Computed values

According to DD-PBE0 on HSE06 geometries, the B–Si complex (B<sub>C</sub>–Si<sub>C</sub>) in diamond (C) (charge 0, spin 1/2, about C3v symmetry, nucleus: C with 4 C at 1.53 to 1.54 Å, 3.71 Å from the atom with the most spin, mean of 3 alike) has a ¹³C Fermi contact term a of 7.94 MHz, a dipolar part of the ¹³C hyperfine interaction, (A∥ − A<sub>iso</sub>)/2 of 1.88 MHz and a net spin within the atom's Voronoi cell of 0.013 electrons.
At the DD-PBE0 on HSE06 geometries level, the As–Sc complex (As<sub>Si</sub>–Sc<sub>Si</sub>) in 4H-SiC (4H polytype, charge +1, spin 1/2, on the hexagonal site of Si and the quasi-cubic site of Si, about Cs symmetry, nucleus: C with 4 Si at 1.90 to 1.94 Å and 1 Sc at 2.89 Å, 3.18 Å from the atom with the most spin) shows a ¹³C Fermi contact term a of 3.48 MHz, a dipolar part of the ¹³C hyperfine interaction, (A∥ − A<sub>iso</sub>)/2 of 3.46 MHz and a net spin within the atom's Voronoi cell of 0.030 electrons.